DFT results

MgPd2Sn2 [Pmmn] by r2SCAN -> net magnetization 0.00 μB/atom
rhombohedral Ti2CO(10-14) surface [R-3m, #166] by r2SCAN -> surface energy per unit area 1.66 J m⁻²
tetragonal Ga2GeTe [I-42d, #122] by HSE06+D3 -> net magnetization 0.00 μB/atom
cubic CaGdMg2 [Fm-3m, #225] by r²SCAN+rVV10 -> ΔHf -0.08 eV atom⁻¹
orthorhombic Ca2MnPt2(001) surface [Immm, #71] by r2SCAN -> surface energy per unit area 0.89 J m⁻²
cubic Tl3VSe4 [I-43m, #217] by r²SCAN+rVV10 -> bulk elastic modulus 28 GPa
calcite-type gallium borate [R-3c, #167], element: B by r²SCAN, initial state alone -> average B 1s binding energy in the initial-state approximation 186.25 eV, largest initial-state B 1s core-level shift between any two sites 0.00 eV
monoclinic SrAlSiN3 [Cc, #9] by r2SCAN -> ε_elec from r2SCAN 4.56
orthorhombic ScIrSi2 [Pnma, #62] by r2SCAN -> modulus of rigidity 62 GPa, Young's modulus 163 GPa
orthorhombic LiNdTi2O6 [Pmc21, #26], neutral O vacancy (V_O), O-rich chemical potentials by r2SCAN -> formation energy E_f 6.00 eV
tetragonal Sr8Fe8O23 [I4/mmm, #139] by r2SCAN -> ΔHf -2.31 eV atom⁻¹
tetragonal Tl2InGaTe4 [I-42m, #121] by G₀W₀@r²SCAN (with r²SCAN's spin-orbit coupling added) -> calculated G0W0+SOC direct band gap 1.14 eV, calculated direct QP gap minus fundamental QP gap (G_0W_0, SOC included) 0.05 eV
Mg3(PO4)2 [P-1] by r2SCAN -> modulus of rigidity 55 GPa, Young's modulus 140 GPa
spinel zinc gallate [Fd-3m, #227] by G₀W₀@r²SCAN, before the exciton -> calculated fundamental gap from G0W0 without electron–hole interaction 4.96 eV
hexagonal Ti5Sn3 [P63/mcm, #193] by RPBE (remark: −1.77 eV on another face) -> RPBE-calculated adsorption energy E_ads for OH -1.98 eV
monoclinic Pt6Si5(100) surface [P21/m, #11] by RPBE -> surface energy per unit area 1.16 J m⁻²